First-principles data

[PET-OMat-S (machine-learned potential)] rhenium nickel phosphide ReNiP (Pnma, #62): volume = 12.1 Å³/atom
[r2SCAN] VGeSi (Fdd2): volume = 13.5 Å³/atom
[PBEsol] Ta3SbO10 (Pm, #6): volume = 16.6 Å³/atom
[PBE] VWO5 (I4mm), at 9 GPa: volume = 15.7 Å³/atom